Calculated properties

crystal & case & functional & remark & log₁₀ of the uptake-rate ratio of oxidized W to SiO₂ at 250 °C & log₁₀ of the uptake-rate ratio of oxidized W to SiO₂ at 400 °C & log₁₀ of the uptake-rate ratio of oxidized W to SiO₂ at 550 °C \\
\hline
W native oxide (a-WO₃ model, OH coverage 4.1 nm⁻²) versus a-SiO₂ (OH coverage 4.1 nm⁻²) & initial uptake of MoCl5 after the inhibitor butylphosphonic acid (100 Pa; a layer with a one-molecule gap in each cell wherever it stays), precursor pressure of 10 Pa & transition-state theory on HSE06-D3(BJ)//r2SCAN+rVV10 (no better than guessing on published processes) & r2SCAN+rVV10 missed its lab check on sticking probabilities; first steps on ideal surfaces, not a film's selectivity; one patch of a glass that a learned potential made; the slab has a lower form; this approach missed its lab check on selectivity; uptake on oxidised W is rough & 0.0 & -0.2 & -0.7 \\